Calculated properties

Calculations on Fe5O8 (P-1) with r2SCAN+U yield a modulus of elasticity in shear of 80 GPa and an elastic modulus of 210 GPa.
With r2SCAN+U, we obtain for the vanadium molybdenum oxide V2MoO5 (C2/c) a modulus of elasticity in shear of 83 GPa and an elastic modulus of 220 GPa.